Simulation summary

According to r2SCAN, Ba2SmReO6 (Fm-3m) has an electric field gradient V_zz at Ba of -0.06 ×10²¹ V/m², an EFG asymmetry parameter η at the Ba site of 0.00, a Ba NQCC (absolute value) of 0.370 MHz, a Ba NQR frequency ν_NQR (highest line) of 0.185 MHz, an electric field gradient V_zz at O of 1.64 ×10²¹ V/m² and an EFG asymmetry parameter η at the O site of 0.12.
At the r2SCAN level, In6ZnSr (P4/mmm, No. 123) shows a ρλ figure of merit along the worst transport axis of 36.4 ×10⁻¹⁶ Ω m².
At the r2SCAN level, Rh2CuSe4 (C2/m, No. 12) shows a volume-normalised absorption cross-section of a small spherical particle in water over 400–700 nm of 16 μm²/μm³ and a volume-normalised absorption cross-section of a small spherical particle in water over 700–1350 nm of 5.8 μm²/μm³.
At the r2SCAN level, Pd4AuSn (C2/m) shows an optical dielectric constant (real part, 633 nm) of -8.4 and an imaginary permittivity ε″ at 633 nm of 15.
According to r2SCAN, TaAlSrO5 (C2/c, No. 15) has a B/G ratio of 2.02, a compressional wave velocity of 6.03 km/s, a S-wave velocity V_S of 3.29 km/s, a mean sound velocity v_m of 3.67 km/s, a Debye temperature (Θ_D) of 461 K and a minimum lattice thermal conductivity of 1.3 W/(m K).
At the r2SCAN level, FeCrP2 (Pmc21, No. 26) shows a mean atomic volume of 12 Å³/atom.
At the r²SCAN + spin-orbit coupling level, Co2NbYSb2 (Pmn21, No. 31) shows a VB spin splitting of 1 meV, a spin-orbit-induced spin splitting in the conduction band of 6 meV and a spin-splitting strength α in the conduction band of 0.13 eV Å.
According to r2SCAN, Au2Ir2La5 (Cmce, No. 64) has a mean atomic volume of 27 Å³/atom.
At the r2SCAN level, IrHfSc (Pnma, No. 62) shows a Sc 3d projected DOS at the Fermi level (states/eV per Sc atom) of 0.87, a Hf 5d projected DOS at the Fermi level (states/eV per Hf atom) of 0.93 and an Ir 5d projected DOS at the Fermi level (states/eV per Ir atom) of 0.22.
According to r²SCAN+rVV10, Np2BrCl8 (C2/m) has a magnitude of the Np spin magnetic moment with spin-orbit coupling of 2.37 μ_B and a net spin magnetic moment including spin–orbit interaction of 4.76 μB per formula unit.
At the r²SCAN+rVV10 level, TcTl2Cl6 (Fm-3m, No. 225) shows a calculated smallest direct gap of 2.08 eV and a calculated band gap including spin-orbit coupling of 1.71 eV.
At the r2SCAN level, BaNi2Ge2 (Pnma) shows a shortest Ni–Ge distance of 2.30 Å and a shortest Ba–Ge distance of 3.34 Å.